First-principles data

Calculations on HfCl₄ adsorbed on fluorinated wurtzite ZnO(0001), with 5.6 bridging F per nm² (coverage 0.92 × 10¹⁴ cm⁻², molecular state) with RPBE-D3//r2SCAN+rVV10 (remark: not checked against measurements; the slab has an unscreened polarization field; a bond of the surface opens) yield an E_ads (negative for stable adsorption) of -2.45 eV.
Calculations on dissociative ionization of gaseous TaO(NH₂)₃ to TaO(NH₂)₂⁺ + NH₂ + 2e⁻ by electron impact with ωB97M-V//ωB97X-D3(BJ) (remark: not checked against measurements) yield a thermodynamic threshold energy at 0 K of 11.59 eV.
With harmonic transition-state theory on optB88-vdW//rev-vdW-DF2, we obtain for Ta(CO)₄* dissociation to Ta(CO)₃* + CO* on Al₃Ta(110)-Al (remark: the same calculation in rev-vdW-DF2 missed its lab check on barriers) a log₁₀ of the forward rate constant k_f (s⁻¹) at 200 °C of 7.9, a log₁₀ of the forward rate constant k_f (s⁻¹) at 300 °C of 8.8, a log₁₀ of the forward rate constant k_f (s⁻¹) at 400 °C of 9.5 and a base-10 logarithm of the per-site reverse rate constant in s⁻¹ at 300 °C and unit coverages of 9.7.
Calculations on the gas-phase dissociation YH(vinyl)2⁻ → Y(vinyl)2 + H⁻ with ωB97M-V//ωB97X-D3(BJ) (remark: not checked against measurements) yield an energy of dissociation at 0 K of 2.82 eV.